## Ba3Ge2N2 (P21/m), holes
r²SCAN+SOC results
remark: The undoped crystal's own electrons and holes change the coefficient by 10 μV/K or more up to 10²¹ per cm³ at 300 K, up to 10²¹ at 600 K and up to 10²¹ at 900 K, and the second set's often at heavier doping and lower temperature too. Those values, of which some even have their sign reversed, hang on the overlap, and on giving electrons and holes the same relaxation time. r2SCAN can close a real gap. HSE06 gives these bands no gap
300 K Seebeck coefficient when doped to 1e+20 carriers per cubic centimeter: -6 uV/K

## Cu2HgSnSe3S (Cm)
DFT-r2SCAN results
electric field gradient Vzz at Hg: 1.87 ×10²¹ V/m²
quadrupole asymmetry parameter for mercury: 0.08

## TaNiAu (C2/m), 197Au Mössbauer spectrum
DFT-r2SCAN results
quadrupolar splitting for Au: -0.53 mm/s
electric field gradient Vzz at Au: -4.44 ×10²¹ V/m²
quadrupole asymmetry parameter for gold: 0.89

## K8Br4Cl3 (C2/m)
r²SCAN+rVV10 shifted to the HSE06 gap results
computed energy difference ΔE (absorption onset minus band gap): 0.24 eV
E_onset (direct absorption, α = 10/μm): 1.12 eV
direct optical absorption coefficient α at λ = 589 nm: 17 per μm
ideal solar cell efficiency η (thickness L = 0.5 μm, direct absorption): 11.0 %